Computed values

We ran rev-vdW-DF2 on Mn substituting for one Ir atom in the outermost plane of stepped Ir(211) and found that its signed vertical distance of Mn above the clean slab's top atoms is 0.04 angstrom, its deviation of the manganese atom from the regular lattice position is 0.07 angstrom, its distance from the manganese atom to its nearest iridium neighbor is 2.63 angstrom, its Bader effective charge of Mn is 0.75 e, its change in the slab's magnetic moment is 3.4 μB and its maximum relaxation distance of any host atom is 0.05 angstrom.
We ran r2SCAN on an In atom (bonded to 5 O; to 6 O without the defect; 2.54 Å from the defect) at an O vacancy (charge +2; the missing O was bonded to 3 In; nearest metals In at 2.5 Å, In at 2.5 Å, In at 2.5 Å, In at 3.3 Å and Zn at 3.4 Å) in amorphous mixed oxide of indium, gallium and zinc in the atomic proportions 2:1:2 (remark: such values missed their lab check, which had only other elements; a learned potential made the glass; includes a lasting rearrangement of the glass; the sign means little, as η is near 1) and found that its ¹¹⁵In NMR quadrupolar coupling parameter C_Q is -298 MHz and its η_Q is 0.99.